Computed values

$\mathrm{Zn_{Si}}$–$\mathrm{Li_{i}}$ in c-Si (charge 0, spin 1/2, about C1 symmetry, nucleus: Si with 3 Si at 2.33 to 2.37 Å, 1 Zn at 2.45 Å and 1 Li at 2.65 Å, 3.85 Å from the atom with the most spin) was studied in r2SCAN on HSE06 geometries (remark: probably depends on the cell's size; the isotropic part lacks core polarization), where its ²⁹Si a$_{iso}$ equals -35.7 MHz and its anisotropic part b of the silicon-29 hyperfine interaction (where A∥ = a + 2b) equals -11.4 MHz. A $\mathrm{Mn_{Si}}$ center in 3C-SiC (3C polytype, charge 0, spin 3/2, about Cs symmetry, nucleus: Si with 4 C at 1.85 to 1.89 Å, 3.13 Å from the atom with the most spin) was studied in DD-PBE0 on HSE06 geometries (remark: the isotropic part lacks core polarization), where its ²⁹Si a$_{iso}$ equals -12.4 MHz and its anisotropic part b of the silicon-29 hyperfine interaction (where A∥ = a + 2b) equals -0.94 MHz. A $\mathrm{Ir_{i}}$ center in beta-Si$_3$N$_4$ (space group P6$_3$/m) (charge 0, spin 1/2, about C1 symmetry, nucleus: Si with 4 N at 1.72 to 1.77 Å, 2.69 Å from the atom with the most spin) was studied in DD-PBE0 on HSE06 geometries (remark: the isotropic part lacks core polarization), where its ²⁹Si a$_{iso}$ equals 2.16 MHz and its anisotropic part b of the silicon-29 hyperfine interaction (where A∥ = a + 2b) equals -0.32 MHz.